| crystal | space group | functional | G [GPa] | tensile modulus [GPa] |
|---|---|---|---|---|
| hexagonal Y3SiN4F | P63mc, no. 186 | DFT (r2SCAN) | 74 | 193 |